Simulation summary

Formula	Symmetry	Case	Functional	Remark	Result
TiMoN2	P-3m1	at 15 GPa	LAK	doubtful	mean Fermi velocity ⟨vF⟩ 3.809 10⁵ m/s
Ag2Pd	Immm, orthorhombic	at p = 3 GPa	PBE	-	longest Ag–neighbour distance in the first coordination sphere 2.879 Å; ΔV/V0 -2.443 %
NbW2TiO8	P2/m, monoclinic	under biaxial strain of +1% in the (010) plane	PBE	-	DOS within ~0.4 eV of EF 0.476 states/eV per atom
Sb2GeO5	Cmc2_1, orthorhombic	under +0.75% shear between [100] and [001]	HSE06@PBE	-	calculated bandgap 3.38 eV